| Compound | Symmetry | Case | Functional | Remark | Result |
|---|---|---|---|---|---|
| rutile stannic oxide | - | +3% biaxial strain in the (100) plane | AM05 | - | hole mass (harmonic mean over directions) 2.610 m_e; energy relative to the unstrained cell 17.41 meV/atom; mean in-plane stress, positive in tension 7.604 GPa |
| CO2 | P42/mnm | - | optB88-vdW | doubtful | hole mass (harmonic mean over directions) 2.995 m_e |
| AgHS | Aem2 | - | rSCAN | - | hole mass (harmonic mean over directions) 0.526 m_e |
| BaSrY2O5 | P-1 | P-1 order with 100% unlike pairs | DFT-LDA | - | hole mass (harmonic mean over directions) 1.371 m_e |
| sulfur(IV) oxide | Cc | - | r2SCAN+D3(BJ) | - | hole mass (harmonic mean over directions) 4.549 m_e |
| ordered AlP0.2As0.6Sb0.2 | C222 | C2 order with 40% unlike pairs | mBJ | - | hole mass (harmonic mean over directions) 0.322 m_e |
| ScSbSe3 | P21/m | +1.6% biaxial strain in the (001) plane, other dimensions held | r2SCAN+D3(BJ) | - | hole mass (harmonic mean over directions) 0.605 m_e; energy relative to the unstrained cell 4.441 meV/atom; mean in-plane stress, positive in tension 1.632 GPa |
| Cs8SeSTe2 | P2/m | - | hybrid DFT (HSE06) | doubtful | hole mass (harmonic mean over directions) 2.280 m_e |